DFT results

Dy5Ni2In4 (Pbam) by r2SCAN+rVV10 => width of the hyperbolic range of photon energy 0.00 eV, chroma C* 2, lightness L* 76.7, redness a* 0.00, yellowness b* 2, least plasma energy over polarisations 1.77 eV
Sc4AsTe3 (Cmmm) by r2SCAN+rVV10 => bulk modulus 73 GPa
YGe64 (P-43m) by r²SCAN => bulk modulus 62 GPa
PdBe2 (Fddd) by r²SCAN => resistivity at 300 K of a square wire 8 nm wide in r2SCAN, with any correction for spin-orbit coupling 18.1 μΩ cm, Drude lifetime of the electrons at 300 K in r2SCAN, with any correction for spin-orbit coupling 13.8 fs, phonon-limited resistivity at 77 K by Ziman's formula in r2SCAN, with any correction for spin-orbit coupling 1.14 μΩ cm, plasma energy in r2SCAN, with any correction for spin-orbit coupling 5.67 eV, rise of the phonon-limited resistivity with temperature at 300 K in r2SCAN, with any correction for spin-orbit coupling 0.433 % per K, ratio of the highest to the lowest resistivity by direction in r2SCAN, with any correction for spin-orbit coupling 2.21
Sc2SnSb (Cmcm) by r²SCAN => shear modulus 37 GPa, Young's modulus 94 GPa
Y2PdGa (P21/m) by isotropic Eliashberg theory in r2SCAN => superconducting temperature by isotropic Eliashberg theory 0.2 K
TiSn2O6 (P42/mnm) by G0W0 with spin-orbit coupling => computed band gap 3.97 eV
Gd4Co3Ga16 (P4/mmm) by r²SCAN => shear modulus 66 GPa, Young's modulus 161 GPa
Ba2PrAlSe5 (Cmc21) by r2SCAN+rVV10 => density 5.14 g/cm³, energy above competing phases 15 meV/atom
Ca3V2Si3O12 garnet by r2SCAN+U => formation energy -3.19 eV per atom
ordered AgIn0.5Ga0.5Te2 (I-4) by r²SCAN => density 5.84 g/cm³, energy above competing phases 1 meV/atom, cohesive energy 2.86 eV/atom
ThSi2-type yttrium disilicide (I41/amd) by PBEsol with the coupling to phonons => Sommerfeld coefficient γ 5.03 mJ/(mol K²)